Simulation summary

## C21H12OS2 (space group P2/c)
r2SCAN+rVV10 results
O-site V_zz: -17.3 ×10²¹ V/m²
EFG asymmetry (O): 0.24
absolute value of eQV_zz/h at the oxygen nucleus: 10.7 MHz
highest zero-field quadrupole resonance frequency of the O nuclei: 3.19 MHz
S-site V_zz: 16.2 ×10²¹ V/m²
EFG asymmetry (S): 0.39

## monoclinic K3Ag3Ta2S8 (space group C2/c)
r2SCAN+rVV10 results
Ta-site V_zz: 2.69 ×10²¹ V/m²
EFG asymmetry (Ta): 0.38
absolute value of eQV_zz/h at the tantalum nucleus: 206 MHz
highest zero-field quadrupole resonance frequency of the Ta nuclei: 43.5 MHz

## triclinic PdSeIBr (space group P-1)
r2SCAN+rVV10 results
Se-site V_zz: 43.8 ×10²¹ V/m²
EFG asymmetry (Se): 0.06
I-site V_zz: -35.6 ×10²¹ V/m²
EFG asymmetry (I): 0.15
absolute value of eQV_zz/h at the iodine nucleus: 592 MHz
highest zero-field quadrupole resonance frequency of the I nuclei: 177 MHz

## trigonal SrIrIO6 (space group P312)
r²SCAN results
Sr-site V_zz: -6.04 ×10²¹ V/m²
EFG asymmetry (Sr): 0.00
absolute value of eQV_zz/h at the strontium nucleus: 44.5 MHz
highest zero-field quadrupole resonance frequency of the Sr nuclei: 7.42 MHz
I-site V_zz: 10.1 ×10²¹ V/m²
EFG asymmetry (I): 0.00

## triclinic HgZn2In2Cl6 (space group P-1)
r2SCAN+rVV10 results
Zn-site V_zz: 5.21 ×10²¹ V/m²
EFG asymmetry (Zn): 0.31
absolute value of eQV_zz/h at the zinc nucleus: 15.4 MHz
highest zero-field quadrupole resonance frequency of the Zn nuclei: 4.53 MHz
In-site V_zz: 4.88 ×10²¹ V/m²
EFG asymmetry (In): 0.85

## rhombohedral Ba2LaBiO6 (space group R-3)
r²SCAN results
Ba-site V_zz: 6.78 ×10²¹ V/m²
EFG asymmetry (Ba): 0.00
absolute value of eQV_zz/h at the barium nucleus: 38.7 MHz
highest zero-field quadrupole resonance frequency of the Ba nuclei: 19.4 MHz
La-site V_zz: 5.61 ×10²¹ V/m²
EFG asymmetry (La): 0.00

## triclinic CuIn2Se3S (space group P1)
r2SCAN+rVV10 results
Cu-site V_zz: -2.24 ×10²¹ V/m²
EFG asymmetry (Cu): 0.69
absolute value of eQV_zz/h at the copper nucleus: 11.9 MHz
highest zero-field quadrupole resonance frequency of the Cu nuclei: 6.42 MHz
S-site V_zz: -8.32 ×10²¹ V/m²
EFG asymmetry (S): 0.39

## orthorhombic Ba2MgIn3 (space group Fmmm)
r²SCAN results
Mg-site V_zz: 2.62 ×10²¹ V/m²
EFG asymmetry (Mg): 0.09
absolute value of eQV_zz/h at the magnesium nucleus: 12.6 MHz
highest zero-field quadrupole resonance frequency of the Mg nuclei: 3.78 MHz

## LaRu2Ge2B (space group P4/mmm)
r²SCAN results
La-site V_zz: -4.93 ×10²¹ V/m²
EFG asymmetry (La): 0.00
absolute value of eQV_zz/h at the lanthanum nucleus: 24.5 MHz
highest zero-field quadrupole resonance frequency of the La nuclei: 5.26 MHz
Ru-site V_zz: 4.70 ×10²¹ V/m²
EFG asymmetry (Ru): 0.17

## tetragonal SrMg4Ir2 (space group P42/mnm)
r²SCAN results
Sr-site V_zz: 2.82 ×10²¹ V/m²
EFG asymmetry (Sr): 0.19
absolute value of eQV_zz/h at the strontium nucleus: 20.8 MHz
highest zero-field quadrupole resonance frequency of the Sr nuclei: 3.46 MHz
Mg-site V_zz: 1.93 ×10²¹ V/m²
EFG asymmetry (Mg): 0.36

## DyNiAl (space group P-62m)
r²SCAN results
Al-site V_zz: -0.60 ×10²¹ V/m²
EFG asymmetry (Al): 0.69
absolute value of eQV_zz/h at the aluminum nucleus: 2.12 MHz
highest zero-field quadrupole resonance frequency of the Al nuclei: 0.589 MHz

## monoclinic MgNi3(P2O7)2 (space group P21/c)
r2SCAN+U results
Mg-site V_zz: 2.49 ×10²¹ V/m²
EFG asymmetry (Mg): 0.04
absolute value of eQV_zz/h at the magnesium nucleus: 12.0 MHz
highest zero-field quadrupole resonance frequency of the Mg nuclei: 3.59 MHz

## monoclinic Rb2U2SnTe6 (space group C2/m)
r2SCAN+rVV10 results
Rb-site V_zz: -2.84 ×10²¹ V/m²
EFG asymmetry (Rb): 0.30
absolute value of eQV_zz/h at the rubidium nucleus: 9.17 MHz
highest zero-field quadrupole resonance frequency of the Rb nuclei: 4.65 MHz
Sn-site V_zz: -3.21 ×10²¹ V/m²
EFG asymmetry (Sn): 0.14

## orthorhombic Lu(SeO3)Cl (space group Pnma)
r²SCAN results
Lu-site V_zz: -13.9 ×10²¹ V/m²
EFG asymmetry (Lu): 0.44
absolute value of eQV_zz/h at the lutetium nucleus: 1170 MHz
highest zero-field quadrupole resonance frequency of the Lu nuclei: 246 MHz
Se-site V_zz: -35.9 ×10²¹ V/m²
EFG asymmetry (Se): 0.16

## triclinic C20H26O16Zn2 (space group P-1)
r2SCAN+rVV10 results
Zn-site V_zz: -5.54 ×10²¹ V/m²
EFG asymmetry (Zn): 0.20
absolute value of eQV_zz/h at the zinc nucleus: 16.4 MHz
highest zero-field quadrupole resonance frequency of the Zn nuclei: 4.87 MHz

## tetragonal Ba2Mg3In5 (space group P-4m2)
r²SCAN results
Ba-site V_zz: 2.50 ×10²¹ V/m²
EFG asymmetry (Ba): 0.99
absolute value of eQV_zz/h at the barium nucleus: 14.3 MHz
highest zero-field quadrupole resonance frequency of the Ba nuclei: 8.23 MHz

## tetragonal Sc2TiPtN (space group P4/mmm)
r²SCAN results
Sc-site V_zz: -5.31 ×10²¹ V/m²
EFG asymmetry (Sc): 0.38
absolute value of eQV_zz/h at the scandium nucleus: 28.3 MHz
highest zero-field quadrupole resonance frequency of the Sc nuclei: 5.97 MHz
Ti-site V_zz: -12.4 ×10²¹ V/m²
EFG asymmetry (Ti): 0.00

## orthorhombic K2LiGaBi2 (space group Ibam)
r2SCAN+rVV10 results
K-site V_zz: -0.88 ×10²¹ V/m²
EFG asymmetry (K): 0.32
absolute value of eQV_zz/h at the potassium nucleus: 1.28 MHz
highest zero-field quadrupole resonance frequency of the K nuclei: 0.649 MHz
Li-site V_zz: -0.06 ×10²¹ V/m²
EFG asymmetry (Li): 0.55

## tetragonal Ba2AuZn3Sn4 (space group P-4m2)
r²SCAN results
Ba-site V_zz: -2.15 ×10²¹ V/m²
EFG asymmetry (Ba): 0.75
absolute value of eQV_zz/h at the barium nucleus: 12.3 MHz
highest zero-field quadrupole resonance frequency of the Ba nuclei: 6.68 MHz

## tetragonal ScCd2Sn (space group P4/mmm)
r²SCAN results
Sc-site V_zz: 0.61 ×10²¹ V/m²
EFG asymmetry (Sc): 0.00
absolute value of eQV_zz/h at the scandium nucleus: 3.26 MHz
highest zero-field quadrupole resonance frequency of the Sc nuclei: 0.699 MHz
Cd-site V_zz: 5.38 ×10²¹ V/m²
EFG asymmetry (Cd): 0.70

## CaFeRuSi2 (space group I-4m2)
r²SCAN results
Ru-site V_zz: 0.52 ×10²¹ V/m²
EFG asymmetry (Ru): 0.00
absolute value of eQV_zz/h at the ruthenium nucleus: 5.80 MHz
highest zero-field quadrupole resonance frequency of the Ru nuclei: 1.74 MHz
Si-site V_zz: 1.55 ×10²¹ V/m²
EFG asymmetry (Si): 0.62

## orthorhombic Ca3Rh4Sb4 (space group Immm)
r²SCAN results
Rh-site V_zz: -2.72 ×10²¹ V/m²
EFG asymmetry (Rh): 0.01

## NbWFe4 (space group P-3m1)
r²SCAN results
Nb-site V_zz: -2.81 ×10²¹ V/m²
EFG asymmetry (Nb): 0.00
absolute value of eQV_zz/h at the niobium nucleus: 21.7 MHz
highest zero-field quadrupole resonance frequency of the Nb nuclei: 3.62 MHz
W-site V_zz: -1.37 ×10²¹ V/m²
EFG asymmetry (W): 0.00

## triclinic C16H18N2O (space group P-1)
r2SCAN+rVV10 results
O-site V_zz: 16.5 ×10²¹ V/m²
EFG asymmetry (O): 0.54
absolute value of eQV_zz/h at the oxygen nucleus: 10.2 MHz
highest zero-field quadrupole resonance frequency of the O nuclei: 2.92 MHz